{"formula": "Ta3Si5C8", "sg": "Pm", "case": "Sb substituting for Si (site 4 of 5), 1 in 10", "xc": "DFT-r2SCAN", "density of states within about 0.4 eV of the Fermi level [states/eV per atom]": 0.281}
{"formula": "CaGaSiSr", "sg": "Amm2, no. 38", "case": "point defect Si_Ga (q = 0), 28-atom simulation cell", "xc": "HISS", "density of states within about 0.4 eV of the Fermi level [states/eV per atom]": 0.240}
{"formula": "beta-AuTi3", "case": "point defect In_Ti, sublattice concentration 1/24", "xc": "r2SCAN+SOC", "density of states within about 0.4 eV of the Fermi level [states/eV per atom]": 1.005}
{"formula": "Ir2Mg3Y3Zn", "sg": "P31m, no. 157", "case": "point defect Ta_Y, sublattice concentration 1/9", "xc": "r2SCAN+rVV10", "density of states within about 0.4 eV of the Fermi level [states/eV per atom]": 0.630}
{"formula": "CuNbPtRh", "sg": "I-4m2, no. 119", "case": "point defect Pd_Pt, sublattice concentration 1/8", "xc": "DFT-HSE06", "density of states within about 0.4 eV of the Fermi level [states/eV per atom]": 0.331}
{"formula": "B4Ta3", "sg": "Immm, no. 71", "case": "point defect Bi_Ta (7-fold site), sublattice concentration 1/15", "xc": "r2SCAN+D3(BJ)+SOC", "density of states within about 0.4 eV of the Fermi level [states/eV per atom]": 0.269}
{"formula": "Ga2In9Sn", "sg": "Pmmm, no. 47", "xc": "DFT-r2SCAN", "density of states within about 0.4 eV of the Fermi level [states/eV per atom]": 0.431}
{"formula": "CuPt8Rh11Ru20", "sg": "P3m1, no. 156", "xc": "DFT-PBEsol", "density of states within about 0.4 eV of the Fermi level [states/eV per atom]": 1.137}
{"formula": "AuBi", "sg": "P6_3/mmc, no. 194", "xc": "DFT-HSE06", "density of states within about 0.4 eV of the Fermi level [states/eV per atom]": 0.336}
{"formula": "PtSe2Te2Zr", "sg": "P3m1, no. 156", "case": "point defect V_Zr (q = 0) (next to 3 Se and 3 Te), 36-atom simulation cell", "xc": "DFT-r2SCAN", "density of states within about 0.4 eV of the Fermi level [states/eV per atom]": 0.297}
{"formula": "AuCa4Mg", "sg": "F-43m, no. 216", "case": "point defect Ag_Mg, sublattice concentration 1/4", "xc": "DFT-r2SCAN", "density of states within about 0.4 eV of the Fermi level [states/eV per atom]": 0.846}
{"formula": "AuCu6Sn", "sg": "P-6m2, no. 187", "xc": "DFT-r2SCAN", "density of states within about 0.4 eV of the Fermi level [states/eV per atom]": 0.294}
{"formula": "rock-salt InP", "case": "point defect Fe_In, Fe doping level: 12.5%", "xc": "r2SCAN+SOC", "density of states within about 0.4 eV of the Fermi level [states/eV per atom]": 0.515, "net spin moment of the cell [μB]": 3.555, "largest spin moment on one atom [μB]": 3.321, "largest orbital moment on one atom, in size [μB]": 0.054}
{"formula": "LaPt4Zn", "sg": "Cmmm", "case": "Li substituting for Zn, 1 in 6", "xc": "DFT-PBEsol", "density of states within about 0.4 eV of the Fermi level [states/eV per atom]": 0.439}
{"formula": "Hf4NbC5", "sg": "C2/m", "xc": "DFT-r2SCAN", "density of states within about 0.4 eV of the Fermi level [states/eV per atom]": 0.194}
{"formula": "SrAg5Se4", "sg": "Immm", "case": "neutral Se vacancy (4-fold site), 30-atom cell", "xc": "DFT-HSE06", "density of states within about 0.4 eV of the Fermi level [states/eV per atom]": 0.226}